Computed values

## adsorbate-free Ir(111), surface Ir atom (bonded to 9 Ir, and to O and C of the adsorbate; 0.1 Å above the adsorbate-free surface's top heavy atom) beside intact adsorbed CoCp(CO)2, θ = 0.98 nm⁻²
PBEsol ΔSCF on r²SCAN+rVV10 geometries results
remark: its lab check passed, but had no case like this; partly dissociated, with a bond stretched by over 18%; at best metastable, as a reacted form is lower
binding energy of the Ir 4f7/2 photoemission line (zero at the Fermi level, calibrated using one measured line): 60.59 eV
Ir 4f7/2 binding energy shift relative to the substrate peak: -0.21 eV